amorphous SiO2 with 4.1 OH per nm², carrying the product of O-H* + MoO2Br2 → O-MoO2Br* + HBr, reaction MoO2Br* + H2 → MoHO2* + HBr, 1.45 nm² cell, gas at 10 Pa | transition-state theory on r2SCAN+rVV10 (remark: not checked against measurements; one patch of a glass that a learned potential made; the reference surface relaxed to a lower form; the slab has a lower form) | Arrhenius activation energy for desorption of the gaseous product at 250 °C: 0.27 eV | base-10 logarithm of the Arrhenius A factor for release of the gaseous product from the surface, in s⁻¹, at 250 °C: 15.1 | log10 of the first-order rate constant for desorption of the gaseous product in s⁻¹ at 250 °C: 12.5